GGA-PBE run on ordered Sr0.75Ca0.25F2 (No. 221) finished: lowest zone-center optical phonon frequency (negative if imaginary) = 74.94 cm⁻¹, average ε_∞ = 2.228, orientationally averaged refractive index in the long-wavelength limit = 1.493, extraordinary minus ordinary refractive index = 0.000
GFN1-xTB (tight binding) run on SnSi3 (R3m), on the lattice of GeSi3 finished: lowest zone-center optical phonon frequency (negative if imaginary) = 26.17 cm⁻¹
GGA-PBEsol run on InGaAl2N4 (I-4), at 5 GPa finished: lowest zone-center optical phonon frequency (negative if imaginary) = 175.3 cm⁻¹, average ε_∞ = 5.583
PET-OMAD-S (machine-learned potential) run on Zn3Cd3S5Se (No. 8) finished: lowest zone-center optical phonon frequency (negative if imaginary) = 40.03 cm⁻¹